Computed values

| Formula | Symmetry | Case | Theory | Result |
|---|---|---|---|---|
| Ba2SnGe | P21/m | 119Sn Mössbauer spectrum | DFT (r2SCAN) | Sn Mössbauer isomer shift with respect to CaSnO3 or SnO2 2.00 mm/s; quadrupole splitting ΔEQ of Sn 1.87 mm/s; Vzz at the Sn nucleus -20.7 ×10²¹ V/m²; Sn quadrupolar asymmetry parameter ηQ 0.74 |
| TcCrF6 | C2/m, #12 | - | r²SCAN+U | mh* (4° from a*) 1.3 mₑ; b-axis hole mass mh,b 4.9 mₑ; hole eff. mass (4° from c) 5.4 mₑ |